Simulation summary

## asymmetric 48.6° grain boundary (2 -5 0)/(-14 -1 8) (Σ87) in CsCl-type NiAl
RPBE results
remark: not checked against measurements
grain boundary energy: 1.18 J/m²

## the Σ37 (610)[001] symmetric tilt grain boundary in CsCl-type RuAl
r2SCAN results
remark: not checked against measurements
grain boundary energy: 1.422 J/m²
excess volume per area: 0.18 Å

## fcc Au Σ5(310)[001] symmetric tilt grain boundary
r2SCAN results
remark: this method missed its lab check
grain boundary energy: 0.393 J/m²
excess volume per area: 0.33 Å

## Σ3 (110) twist grain boundary in diamond-cubic Ge
HSE06 results
remark: not checked against measurements
grain boundary energy: 0.635 J/m²

## sigma-3 asymmetric tilt grain boundary (331̄)/(1 1 13) with tilt axis [11̄0] in fcc Rh
r2SCAN results
remark: this method missed its lab check
grain boundary energy: 1.105 J/m²
excess volume per area: 0.20 Å

## Σ57 (445)[11̄0] symmetric tilt boundary of a bcc molybdenum bicrystal
RPBE results
remark: the same calculation in r2SCAN missed its lab check
grain boundary energy: 1.876 J/m²

## Σ39 (752)[-111] symmetric tilt grain boundary in fcc Ir
r2SCAN results
remark: this method missed its lab check
grain boundary energy: 1.824 J/m²
excess volume per area: 0.34 Å

## Σ77 (8-23)[11-2] symmetric tilt grain boundary in bcc W
RPBE results
remark: the same calculation in r2SCAN missed its lab check
grain boundary energy: 2.524 J/m²

## the Σ49 (9-14)[11-2] symmetric tilt grain boundary in fcc Cu
PBEsol results
remark: the same calculation in r2SCAN missed its lab check
grain boundary energy: 1.084 J/m²

## Σ21 (541)[-111] symmetric tilt grain boundary in rock-salt TiN
r2SCAN results
remark: not checked against measurements
grain boundary energy: 2.400 J/m²
excess volume per area: 0.48 Å

## 82° asymmetrical (1̄ 3 2̄)//(1̄ 0 1) grain boundary in TiSi₂ (C54), with a the shortest axis and c the longest
PBEsol results
remark: not checked against measurements; a lower structure may exist
grain boundary energy: 1.03 J/m²

## the Σ19 (116)[1-10] symmetric tilt grain boundary in CsCl-type RhAl
r2SCAN results
remark: not checked against measurements
grain boundary energy: 1.341 J/m²
excess volume per area: 0.39 Å

## Σ3 (112)[1-10] symmetric tilt grain boundary in bcc Fe
r2SCAN results
remark: this method missed its lab check; r2SCAN probably overstates its magnetism; sensitive to the k-points
grain boundary energy: 0.229 J/m²
excess volume per area: 0.10 Å

## Σ3 (778̄)/(1̄1̄4) [11̄0] asymmetric tilt GB in bcc Ta
RPBE results
remark: the same calculation in r2SCAN missed its lab check
grain boundary energy: 0.505 J/m²

## Σ11 (113)[1-10] symmetric tilt grain boundary in fluorite CoSi2
PBEsol results
remark: not checked against measurements; may include another fault beside the boundary; a lower structure may exist
grain boundary energy: 0.899 J/m²

## Σ15 (5-12)[11-2] symmetric tilt grain boundary in fluorite NiSi2
r2SCAN results
remark: not checked against measurements
grain boundary energy: 1.044 J/m²
excess volume per area: 0.33 Å

## Σ39 (752)[-111] symmetric tilt grain boundary in bcc Nb
PBEsol results
remark: the same calculation in r2SCAN missed its lab check
grain boundary energy: 1.169 J/m²

## Σ9 (221)[1-10] symmetric tilt grain boundary in diamond-cubic Si
RPA results
remark: not checked against measurements; a coarse k-mesh
grain boundary energy: 0.255 J/m²

## Σ7 (41-50)[0001] symmetric tilt grain boundary in hcp Hf
PBEsol results
remark: the same calculation in r2SCAN missed its lab check; a lower structure may exist; may depend on the cell's size; the boundary is a wide layer
grain boundary energy: 0.725 J/m²

## the (22-45)[1-100] symmetric tilt grain boundary in hcp Zr
r2SCAN results
remark: this method missed its lab check; may depend on the cell's size
grain boundary energy: 0.6 J/m²
excess volume per area: 0.01 Å

## (22-43) twin boundary in WC-type WC
r2SCAN results
remark: not checked against measurements
grain boundary energy: 4.278 J/m²
excess volume per area: 0.37 Å

## (311) twin boundary of MnP-structured NiSi
PBEsol results
remark: not checked against measurements
grain boundary energy: 1.056 J/m²

## the Σ7 (111) twist grain boundary in rock-salt MgO
r2SCAN results
remark: not checked against measurements
grain boundary energy: 1.494 J/m²
excess volume per area: 0.20 Å

## fcc Ag grain boundary (Σ21, symmetric tilt, plane (42̄1), rotation axis [112̄])
PBEsol results
remark: the same calculation in r2SCAN missed its lab check
grain boundary energy: 0.601 J/m²

## Σ75 (7-51)[11-2] symmetric tilt grain boundary in rock-salt HfN
r2SCAN results
remark: not checked against measurements
grain boundary energy: 1.876 J/m²
excess volume per area: 0.74 Å

## (311) twin boundary in rutile SnO2
PBEsol results
remark: not checked against measurements
grain boundary energy: 0.924 J/m²

## (3̄11) twin grain boundary of β-Ga₂O₃
HSE06 results
remark: not checked against measurements
grain boundary energy: 0.985 J/m²

## the (10-11) twin boundary in WC-type MoP
r2SCAN results
remark: not checked against measurements
grain boundary energy: 0.954 J/m²
excess volume per area: 0.06 Å

## Sigma 3 (110)/(114)[11̄0] asymmetrical tilt GB in ZrN with the NaCl structure
PBEsol results
remark: not checked against measurements
grain boundary energy: 1.586 J/m²

## the asymmetric 37° grain boundary (-4 -3 5)/(-1 0 1) in θ-CuAl2
PBEsol results
remark: not checked against measurements; a lower structure may exist
grain boundary energy: 0.41 J/m²

## asymmetric 46.4° grain boundary (12 -11 5)/(16 -3 -5) (Σ29) in L12 Al3Sc
r2SCAN results
remark: not checked against measurements
grain boundary energy: 1.12 J/m²

## the (413) twin boundary in C11b WSi2
RPBE results
remark: not checked against measurements
grain boundary energy: 2.024 J/m²